Formula  Symmetry  System  Functional  Calculated bandgap energy [eV]
CsK2Rb2F5  C2/m  uniaxial strain ε = -3% along [001]  DFT (r2SCAN)  6.48
Cd2Be2S3Se  R3m  uniaxial strain ε = -0.5% along [1-100]  DFT-PBEsol  1.57